Relaxed structures from a DFT study of a free-standing (101) film of 6 cation layers cut from anatase (I41/amd) TiO2; 2×1 cell, bare, doped with 2 Lu for Ti and 1 O vacancy per 39 Å² cell

They can include metastable forms, forms that only their symmetry keeps from distorting, and reference structures, such as a clean host or a free molecule. Many lattices were held, and may come from another functional. Learned potentials proposed many of the starting structures, and made any amorphous part.

A film (2 Lu, 47 O and 22 Ti atoms), relaxed in r2SCAN+rVV10:
71
Lattice="7.5494 0 0 1.8873 5.1251 0 0 0 34.2" pbc="T T F"
O 3.72 3.011 7.02
O 7.494 3.011 7.019
O 7.494 0 7.668
O 5.607 5.125 7.669
Ti 3.72 4.611 7.88
Ti 7.494 4.612 7.878
O 5.607 1.45 8.424
O 1.832 1.45 8.423
Ti 3.72 1.833 8.439
Ti 7.495 1.832 8.437
O 3.718 3.679 9.388
O 7.494 3.679 9.386
O 3.718 1.434 10.477
O 7.494 1.434 10.475
Ti 3.718 3.183 11.313
Ti 7.492 3.185 11.309
O 1.831 3.59 11.399
O 5.606 3.591 11.397
O 7.493 5.083 11.948
Ti 3.719 0.325 12.046
Ti 7.494 0.324 12.045
O 3.719 5.083 11.951
O 3.721 2.145 12.857
O 7.489 2.147 12.855
O 5.607 5.084 13.997
O 9.378 5.087 13.993
Ti 3.719 1.762 14.773
Ti 7.49 1.768 14.764
O 5.605 2.15 14.897
O 1.83 2.156 14.884
O 3.719 3.631 15.457
O 7.491 3.632 15.46
Ti 1.832 3.997 15.582
Ti 5.604 4.003 15.591
O 3.708 0.713 16.349
O 7.502 0.715 16.344
O 1.83 3.663 17.5
O 5.601 3.669 17.514
Ti 7.484 0.38 18.235
Ti 3.725 0.372 18.262
O 1.83 0.745 18.406
O 5.605 0.772 18.369
O 3.718 2.229 18.978
O 7.489 2.217 18.986
Ti 1.83 2.588 19.105
Ti 5.606 2.608 19.127
O 1.781 4.439 19.825
O 5.66 4.445 19.849
O 1.846 2.294 21.025
O 5.575 2.291 21.05
Ti 1.817 4.155 21.701
Ti 5.61 4.149 21.777
O 3.727 4.597 21.766
O 7.492 4.534 21.925
O 7.48 0.89 22.459
O 3.728 0.85 22.651
Ti 1.828 1.227 22.651
Ti 5.613 1.294 22.701
O 1.91 3.103 23.348
O 5.561 3.106 23.362
O 1.626 0.293 24.393
O 5.853 0.906 24.659
Ti 2.223 3.999 25.06
Lu 5.796 3.056 25.495
O 3.368 2.797 25.702
O 8.062 3.388 25.717
Lu 2.165 1.068 26.202
Ti 5.783 0.273 26.372
O 5.751 4.954 26.442
O 0.246 0.1 26.551
O 5.729 1.799 27.181

A film (2 Lu, 47 O and 22 Ti atoms), relaxed in r2SCAN+rVV10:
71
Lattice="7.5494 0 0 1.8873 5.1251 0 0 0 34.1" pbc="T T F"
O 3.791 2.833 7.023
O 7.565 2.834 7.023
O 1.903 4.948 7.669
O 5.678 4.948 7.669
Ti 3.79 4.435 7.88
Ti 7.565 4.435 7.881
O 1.903 1.273 8.427
O 5.678 1.272 8.428
Ti 3.791 1.655 8.442
Ti 7.566 1.656 8.442
O 3.79 3.504 9.389
O 7.564 3.503 9.39
O 3.789 1.259 10.481
O 7.565 1.259 10.482
Ti 3.789 3.009 11.311
Ti 7.565 3.009 11.315
O 1.902 3.418 11.401
O 5.676 3.417 11.402
O 3.789 4.908 11.958
O 7.564 4.909 11.954
Ti 3.789 0.148 12.056
Ti 7.564 0.15 12.054
O 3.787 1.975 12.859
O 7.564 1.975 12.862
O 1.894 4.917 14.005
O 5.679 4.92 14.004
Ti 3.786 1.601 14.765
Ti 7.561 1.601 14.775
O 1.898 1.988 14.896
O 5.674 1.993 14.893
O 3.785 3.469 15.458
O 7.562 3.461 15.484
Ti 1.9 3.835 15.599
Ti 5.672 3.831 15.608
O 7.556 0.548 16.353
O 3.79 0.559 16.352
O 1.921 3.51 17.528
O 5.644 3.513 17.517
Ti 3.781 0.24 18.245
Ti 7.559 0.226 18.256
O 1.897 0.625 18.394
O 5.67 0.615 18.398
O 7.557 2.086 18.947
O 3.783 2.057 19.087
Ti 1.885 2.454 19.144
Ti 5.677 2.449 19.153
O 5.67 4.302 19.817
O 1.906 4.3 19.858
O 1.725 2.161 21.086
O 5.829 2.203 21.073
Ti 5.727 4.145 21.718
Ti 1.868 3.969 21.761
O 3.75 4.5 21.815
O 7.608 4.576 21.841
O 3.806 0.858 22.454
Ti 1.916 1.086 22.768
Ti 5.672 1.28 22.759
O 7.521 0.529 23.098
O 5.761 3.165 23.287
O 1.941 2.922 23.403
O 2.138 0.205 24.468
O 5.345 1.212 24.653
Ti 2.054 4.318 24.924
Lu 5.396 3.468 25.402
O 7.966 3.819 25.537
O 3.196 3.14 25.77
O 7.697 0.57 26.226
Lu 2.182 1.336 26.179
Ti 5.632 0.623 26.345
O 3.803 0.088 26.668
O 5.66 2.189 27.077

A film (2 Lu, 47 O and 22 Ti atoms), relaxed in r2SCAN+rVV10:
71
Lattice="7.5494 0 0 1.8873 5.1251 0 0 0 33.7" pbc="T T F"
O 3.697 2.891 6.987
O 7.472 2.892 6.986
O 5.584 5.005 7.634
O 9.358 5.005 7.634
Ti 3.696 4.492 7.846
Ti 7.471 4.492 7.846
O 1.809 1.33 8.391
O 5.584 1.33 8.391
Ti 3.697 1.713 8.405
Ti 7.472 1.714 8.403
O 3.697 3.558 9.354
O 7.47 3.558 9.354
O 3.697 1.313 10.446
O 7.472 1.313 10.445
Ti 3.698 3.061 11.279
Ti 7.472 3.063 11.28
O 1.81 3.47 11.365
O 5.585 3.469 11.368
O 3.698 4.961 11.921
O 7.472 4.961 11.919
Ti 3.697 0.202 12.019
Ti 7.473 0.204 12.013
O 3.696 2.026 12.826
O 7.473 2.025 12.826
O 5.587 4.968 13.97
O 9.356 4.965 13.965
Ti 3.697 1.645 14.737
Ti 7.471 1.647 14.74
O 1.81 2.032 14.863
O 5.584 2.038 14.86
O 3.696 3.516 15.425
O 7.472 3.509 15.441
Ti 1.811 3.883 15.555
Ti 5.583 3.878 15.57
O 3.705 0.601 16.323
O 7.464 0.593 16.315
O 1.827 3.552 17.483
O 5.565 3.551 17.486
Ti 3.693 0.265 18.219
Ti 7.476 0.266 18.222
O 1.812 0.664 18.348
O 5.582 0.642 18.375
O 7.471 2.124 18.918
O 3.696 2.096 19.026
Ti 1.807 2.498 19.092
Ti 5.588 2.477 19.114
O 1.837 4.342 19.813
O 5.559 4.328 19.805
O 1.682 2.195 21.028
O 5.701 2.204 21.035
Ti 1.787 4.03 21.728
Ti 5.603 4.078 21.694
O 3.685 4.492 21.834
O 7.486 4.545 21.799
O 3.699 0.834 22.444
Ti 1.831 1.188 22.694
Ti 5.564 1.217 22.734
O 7.465 0.6 22.951
O 1.79 3.02 23.335
O 5.626 3.05 23.331
O 2.013 0.522 24.496
O 5.324 0.559 24.534
Ti 1.977 4.448 24.911
Lu 5.344 4.087 25.208
O 3.28 3.346 25.534
O 8.275 3.536 25.802
Lu 1.945 1.753 26.163
O 7.554 0.687 26.277
Ti 5.583 0.935 26.327
O 5.644 2.599 26.64
O 3.762 0.514 26.714

A film (2 Lu, 47 O and 22 Ti atoms), relaxed in r2SCAN+rVV10:
71
Lattice="7.5494 0 0 1.8873 5.1251 0 0 0 34.3" pbc="T T F"
O 3.734 2.68 6.975
O 7.508 2.683 6.978
O 1.846 4.798 7.619
O 5.622 4.797 7.622
Ti 3.733 4.283 7.826
Ti 7.509 4.285 7.834
O 1.846 1.122 8.381
O 5.622 1.121 8.381
Ti 3.734 1.503 8.4
Ti 7.51 1.505 8.397
O 3.732 3.357 9.338
O 7.511 3.354 9.344
O 3.737 1.115 10.436
O 7.504 1.111 10.438
Ti 3.734 2.861 11.251
Ti 7.509 2.866 11.266
O 1.847 3.27 11.356
O 5.622 3.275 11.353
O 3.732 4.766 11.902
O 7.51 4.758 11.923
Ti 7.511 0.003 12.011
Ti 5.618 5.119 12.029
O 3.74 1.841 12.811
O 7.508 1.827 12.814
O 1.864 4.777 13.972
O 5.598 4.783 13.958
Ti 3.735 1.488 14.702
Ti 7.51 1.473 14.721
O 1.849 1.879 14.847
O 5.624 1.872 14.85
O 7.51 3.343 15.402
O 3.734 3.321 15.524
Ti 1.84 3.71 15.577
Ti 5.629 3.703 15.602
O 3.747 0.437 16.264
O 7.526 0.428 16.311
O 1.689 3.41 17.542
O 5.758 3.464 17.521
Ti 7.483 0.093 18.205
Ti 3.798 0.271 18.157
O 1.825 0.628 18.265
O 5.682 0.711 18.291
O 3.76 2.107 18.926
Ti 1.889 2.335 19.225
Ti 5.636 2.531 19.245
O 7.488 1.781 19.536
O 5.754 4.427 19.725
O 1.905 4.176 19.861
O 2.082 1.388 20.938
O 5.29 2.529 21.111
Ti 0.189 0.475 21.324
Lu 5.265 4.714 21.785
O 6.01 0.028 21.956
O 3.105 4.397 22.271
O 7.609 1.934 22.467
Ti 5.614 1.708 22.777
Lu 2.119 2.555 22.752
O 3.81 1.312 23.013
O 5.573 3.548 23.605
O 6.031 1.366 24.698
O 1.734 1.886 24.853
Ti 5.665 3.423 25.448
O 3.57 3.874 25.495
O 7.561 3.773 25.757
Ti 1.832 0.615 26.127
O 3.7 0.114 26.174
Ti 5.664 0.65 26.235
Ti 1.846 3.382 26.155
O 7.522 0.126 26.738
O 5.383 2.286 26.929
O 1.956 2.057 27.325

A film (2 Lu, 47 O and 22 Ti atoms), relaxed in r2SCAN+rVV10:
71
Lattice="7.5494 0 0 1.8873 5.1251 0 0 0 34.6" pbc="T T F"
O 3.847 2.995 7.007
O 7.608 3.012 7.001
O 1.951 5.111 7.647
O 5.729 5.108 7.671
Ti 3.839 4.595 7.864
Ti 7.615 4.604 7.889
O 1.951 1.44 8.398
O 5.729 1.437 8.418
Ti 3.837 1.82 8.431
Ti 7.618 1.827 8.397
O 7.626 3.645 9.384
O 3.828 3.667 9.373
O 7.621 1.397 10.446
O 3.835 1.415 10.469
Ti 3.847 3.139 11.297
Ti 7.604 3.153 11.333
O 1.952 3.537 11.401
O 5.73 3.575 11.37
O 7.615 5.037 11.917
O 3.842 5.066 11.949
Ti 7.623 0.303 11.953
Ti 3.842 0.293 12.073
O 3.912 2.138 12.848
O 7.548 2.061 12.861
O 1.904 4.926 13.938
O 5.766 5.045 13.996
O 1.933 2.001 14.644
Ti 3.834 1.648 14.744
Ti 7.583 1.601 14.82
O 5.755 1.934 14.906
Ti 1.952 3.833 15.361
O 3.701 3.427 15.672
Lu 5.745 3.908 15.85
O 7.776 3.24 15.858
O 7.626 0.386 16.401
O 3.703 0.866 16.468
O 5.792 3.963 17.975
Ti 7.48 0.523 18.322
Ti 3.795 0.62 18.307
O 5.684 1.048 18.301
O 1.863 0.905 18.495
O 1.611 3.984 18.95
O 3.674 2.242 19.495
Lu 5.702 2.763 19.683
O 7.597 1.766 19.798
Ti 1.861 2.402 19.773
O 5.734 4.894 20.419
O 1.895 2.796 21.682
O 5.659 2.74 21.804
Ti 5.723 4.601 22.153
O 3.731 4.963 22.395
O 7.611 4.882 22.451
Ti 1.85 4.464 22.727
O 3.778 1.244 23.131
Ti 1.924 1.569 23.239
O 7.559 1.234 23.26
Ti 5.669 1.742 23.366
O 5.669 3.347 24.227
O 1.892 3.411 24.16
O 5.631 1.031 25.212
O 1.925 1.115 25.167
Ti 1.883 2.915 26.229
Ti 5.67 2.923 26.157
O 3.768 3.295 26.204
O 7.561 3.272 26.242
Ti 1.9 0.123 26.666
Ti 5.655 0.145 26.742
O 5.653 4.743 26.936
O 1.901 4.762 26.921
O 1.897 1.698 27.584
O 5.658 1.717 27.599

A film (2 Lu, 47 O and 22 Ti atoms), relaxed in r2SCAN+rVV10:
71
Lattice="7.5494 0 0 1.8873 5.1251 0 0 0 34.5" pbc="T T F"
O 3.727 2.681 7.011
O 7.503 2.642 7.061
O 5.609 4.746 7.683
O 1.839 4.753 7.713
Ti 7.507 4.225 7.905
Ti 3.71 4.257 7.927
O 1.841 1.083 8.409
O 5.61 1.099 8.41
Ti 3.733 1.462 8.37
Ti 7.495 1.456 8.51
O 3.684 3.276 9.422
O 7.522 3.327 9.433
O 3.719 0.99 10.398
O 7.516 1.035 10.493
Ti 7.499 2.692 11.322
O 5.601 3.179 11.344
Ti 3.702 2.85 11.353
O 1.83 3.168 11.508
Ti 5.64 5.082 11.838
O 3.755 4.62 12.111
O 7.457 4.647 12.125
Ti 9.327 4.989 12.371
O 3.767 1.608 12.818
O 7.4 1.723 12.897
O 1.856 4.72 14.157
O 1.806 2.13 14.67
Ti 3.672 1.577 14.763
Ti 7.543 1.577 14.873
O 5.609 1.858 14.967
O 5.381 5.037 15.127
Ti 1.855 3.741 16.017
O 7.629 3.139 16.077
O 3.515 2.869 16.229
O 0.229 0.5 16.359
Lu 5.553 3.43 16.477
O 1.794 3.91 17.982
O 5.888 4.574 18.203
O 5.585 1.836 18.331
Lu 7.577 0.911 18.499
O 2.097 1.379 18.839
Ti 3.884 1.119 19.081
O 7.561 2.793 19.677
O 3.883 2.962 19.724
Ti 1.909 3.217 19.695
Ti 5.813 3.385 19.729
O 1.852 4.974 20.401
O 4.001 0.063 20.568
O 1.958 2.818 21.63
O 5.729 2.914 21.65
Ti 1.959 4.665 22.353
O 3.843 5.039 22.487
Ti 5.722 4.676 22.552
O 7.634 5.046 22.579
O 3.851 1.41 23.137
O 7.621 1.408 23.057
Ti 1.951 1.835 23.185
Ti 5.752 1.806 23.171
O 1.967 3.564 23.996
O 5.734 3.576 24.054
O 1.942 1.308 25.106
O 5.758 1.329 25.108
Ti 1.965 3.158 26.039
Ti 5.736 3.157 26.091
O 3.85 3.536 26.082
O 7.626 3.542 26.078
Ti 1.958 0.384 26.618
Ti 5.743 0.375 26.605
O 1.963 4.991 26.822
O 5.739 4.997 26.826
O 1.964 1.985 27.468
O 5.737 1.968 27.489

A film (2 Lu, 47 O and 22 Ti atoms), relaxed in r2SCAN+rVV10:
71
Lattice="7.5494 0 0 1.8873 5.1251 0 0 0 34.5" pbc="T T F"
O 3.827 3.014 7.015
O 7.596 2.967 7.06
O 1.934 5.074 7.724
O 5.704 5.073 7.69
Ti 7.601 4.549 7.914
Ti 3.805 4.585 7.943
O 1.936 1.413 8.404
O 5.706 1.422 8.419
Ti 3.829 1.791 8.365
Ti 7.59 1.786 8.504
O 3.783 3.599 9.435
O 7.608 3.638 9.431
O 3.804 1.314 10.388
O 7.631 1.343 10.5
Ti 7.602 3.006 11.348
O 5.69 3.472 11.349
Ti 3.797 3.142 11.369
O 1.937 3.469 11.508
Ti 3.848 0.25 11.799
O 3.856 4.924 12.097
O 7.556 4.964 12.07
Ti 7.544 0.204 12.299
O 3.861 1.862 12.848
O 7.475 2.062 12.898
O 1.942 5.03 14.078
O 1.906 2.16 14.715
Ti 3.716 1.713 14.792
Ti 7.563 1.744 14.921
O 5.643 2.015 14.976
O 5.388 5.1 15.196
O 7.437 3.443 15.866
Lu 1.929 3.935 16.012
O 3.818 2.962 16.216
Ti 5.625 3.633 16.228
O 7.746 0.868 16.487
O 5.681 4.261 18.007
O 1.808 3.879 18.104
O 5.511 1.493 18.52
Lu 7.537 0.792 18.649
O 2.042 1.261 18.776
Ti 3.788 0.873 19.049
O 7.501 2.717 19.666
Ti 1.893 3.068 19.729
Ti 5.707 3.095 19.694
O 3.797 2.678 19.797
O 1.884 4.796 20.517
O 5.732 4.905 20.485
O 5.689 2.658 21.627
O 1.828 2.584 21.659
Ti 1.892 4.423 22.417
Ti 5.651 4.414 22.532
O 3.781 4.782 22.537
O 7.549 4.808 22.554
O 7.546 1.148 23.12
O 3.779 1.174 23.091
Ti 1.882 1.584 23.195
Ti 5.674 1.556 23.163
O 1.897 3.305 24.035
O 5.665 3.33 24.036
O 1.9 1.049 25.119
O 5.648 1.078 25.102
Ti 1.894 2.9 26.057
Ti 5.662 2.895 26.092
O 3.78 3.277 26.098
O 7.55 3.282 26.076
Ti 1.889 0.126 26.628
Ti 5.663 0.115 26.597
O 1.886 4.737 26.815
O 5.668 4.735 26.838
O 1.883 1.723 27.485
O 5.674 1.706 27.485
